Ni$_{2}$Ge(001)/ScAlN$_{2}$(100) [wurtzite (11-20)] / r2SCAN+rVV10 with HSE06 band edges (remark: this method failed a lab check: a barrier's change between two metals on one substrate) / Φ$_{Bn}$ 2.72 eV / Φ$_{Bp}$ 1.49 eV
amorphous Hf0.8Sc0.2O1.9 on GaN / r2SCAN with hybrid band edges (remark: a learned potential made the glass; this method failed a lab check: barrier for electrons) / band offset CBM(insulator) − CBM(semiconductor) 1.876 eV
Y$_{0.7}$Ti$_{0.3}$O$_{1.41}$N$_{0.16}$ in contact with GaN / r2SCAN with hybrid band edges (remark: a learned potential made the glass; this method failed a lab check: barrier for electrons) / band offset CBM(insulator) − CBM(semiconductor) 1.159 eV
Ir$_{3}$Si(001)/Ba$_{2}$ZnBi$_{2}$(010) / r2SCAN+rVV10 with HSE06 band edges (remark: this method failed a lab check: a barrier's change between two metals on one substrate) / Φ$_{Bn}$ 0.28 eV / Φ$_{Bp}$ -0.25 eV
Nb(110)/rhombohedral oxyfluoride-type YOF(0001) interface / r2SCAN+rVV10 with HSE06 band edges / Φ$_{Bn}$ 2.27 eV
amorphous Nb0.8Ti0.2O1.46N0.63 on 4H-SiC / r2SCAN with hybrid band edges (remark: a learned potential made the glass; this method failed a lab check: barrier for electrons) / band offset CBM(insulator) − CBM(semiconductor) -0.852 eV
Pm-3m ScRh3(100) on F-43m TiPtGe(100) / r2SCAN+rVV10 with HSE06 band edges (remark: this method failed a lab check: a barrier's change between two metals on one substrate) / Φ$_{Bn}$ 1.22 eV / Φ$_{Bp}$ 0.28 eV
Hf$_{0.8}$Y$_{0.2}$O$_{1.16}$N$_{0.5}$ in contact with single-layer WS$_{2}$ / r2SCAN with hybrid band edges (remark: a learned potential made the glass; this method failed its lab check) / band offset CBM(insulator) − CBM(semiconductor) 2.00 eV / band offset VBM(semiconductor) − VBM(insulator) 0.179 eV
Cmcm ScGe(111) on P-3m1 ZrSe2(0001) / r2SCAN+rVV10 with HSE06 band edges (remark: this method failed a lab check: a barrier's change between two metals on one substrate) / Φ$_{Bn}$ 0.16 eV / Φ$_{Bp}$ 0.69 eV
cubic TaN(100)/cubic C(111) / r2SCAN+rVV10 with HSE06 band edges (remark: this method failed a lab check: a barrier's change between two metals on one substrate) / Φ$_{Bn}$ 4.78 eV / Φ$_{Bp}$ 0.53 eV
Zr2Cu on GaN(000-1) / r2SCAN with HSE06 band edges (remark: this method failed its lab check) / Φ$_{Bn}$ 0.32 eV / Φ$_{Bp}$ 2.83 eV
I4/mmm ZrH2(112) on Pbca HfO2(001) / r2SCAN+rVV10 with HSE06 band edges (remark: this method failed a lab check: a barrier's change between two metals on one substrate) / Φ$_{Bn}$ 1.04 eV / Φ$_{Bp}$ 4.97 eV
Zr$_{2}$Si(101)/ZnO(10$\bar{1}$0) / r2SCAN+rVV10 with HSE06 band edges (remark: this method failed a lab check: a barrier's change between two metals on one substrate) / Φ$_{Bn}$ -0.13 eV / Φ$_{Bp}$ 2.66 eV
TaB(010)/InGaN$_{2}$(010) [wurtzite (10-10)] / r2SCAN+rVV10 with HSE06 band edges (remark: this method failed a lab check: a barrier's change between two metals on one substrate) / Φ$_{Bn}$ -0.11 eV / Φ$_{Bp}$ 1.71 eV
Cr$_{3}$Si in contact with Si(111), with Se segregated at the interface / r2SCAN with HSE06 band edges (remark: this method failed its lab check) / Φ$_{Bn}$ 0.65 eV / Φ$_{Bp}$ 0.47 eV
CuAl$_{2}$(110)/NbFeSb(110) / r2SCAN+rVV10 with HSE06 band edges (remark: this method failed a lab check: a barrier's change between two metals on one substrate) / Φ$_{Bn}$ 0.53 eV / Φ$_{Bp}$ 0.73 eV
ZrTe$_{2}$(0001)/trigonal La$_{2}$O$_{3}$(0001) / r2SCAN+rVV10 with HSE06 band edges (remark: this method failed a lab check: a barrier's change between two metals on one substrate) / Φ$_{Bn}$ 3.86 eV / Φ$_{Bp}$ 1.41 eV
Fm-3m Pt(111) on Fm-3m MnS(100) / r2SCAN+rVV10 with HSE06 band edges (remark: this method failed a lab check: a barrier's change between two metals on one substrate) / Φ$_{Bn}$ 1.66 eV / Φ$_{Bp}$ 1.16 eV
NbSe$_{2}$(0001)/HfGeO$_{4}$(112) / r2SCAN+rVV10 with HSE06 band edges (remark: this method failed a lab check: a barrier's change between two metals on one substrate) / Φ$_{Bn}$ 4.02 eV / Φ$_{Bp}$ 2.23 eV
Cr(110) on CaTiO3(001) (orthorhombic perovskite structure) / r2SCAN+rVV10 with HSE06 band edges / Φ$_{Bn}$ 0.00 eV
TaMoN on AlP(001) / r2SCAN with HSE06 band edges (remark: this method failed its lab check) / Φ$_{Bn}$ 0.66 eV / Φ$_{Bp}$ 1.60 eV
AuSn in contact with AlGaAs$_{2}$(110) / r2SCAN with HSE06 band edges (remark: this method failed its lab check) / Φ$_{Bn}$ 1.05 eV / Φ$_{Bp}$ 0.69 eV
V$_{3}$Ge in contact with SiGe(110) / r2SCAN with HSE06 band edges / Φ$_{Bn}$ 0.60 eV / Φ$_{Bp}$ 0.44 eV
Ag(111)/Mg$_{2}$V$_{2}$O$_{7}$(010) / r2SCAN+rVV10 with HSE06 band edges (remark: this method failed a lab check: a barrier's change between two metals on one substrate) / Φ$_{Bn}$ 0.51 eV / Φ$_{Bp}$ 3.71 eV